Simulation summary

* heterostructure of Al2O3 on 4H-SiC with (0001) substrate orientation, O vacancy (charge 0; 2.1 Å into the amorphous Al2O3 from the interface at the C face (000-1) of 4H-SiC; nearest its centre are Al at 1.5 Å, Al at 1.7 Å and O at 2.0 Å) in a stack: PBEsol on HSE06 geometries (remark: atoms' shifts narrowly missed their lab check; one small model of the interface) initial-state contribution to the defect-induced C 1s binding-energy shift of an atom 3.1 Å from the defect's center 0.06 eV, initial-state contribution to the defect-induced Al 2p binding-energy shift of an atom 3.2 Å from the defect's center 0.09 eV, initial-state contribution to the defect-induced O 1s binding-energy shift of an atom 3.3 Å from the defect's center -0.02 eV, initial-state contribution to the defect-induced O 1s binding-energy shift ΔEB of an individual atom 3.5 Å from the defect center (algebraically lower of 2 distinct shifts at that distance) -0.05 eV, defect-induced chemical shift of the oxygen 1s binding energy (initial state, one atom, higher-valued of 2 environments at 3.5 Å from the defect centre) 0.01 eV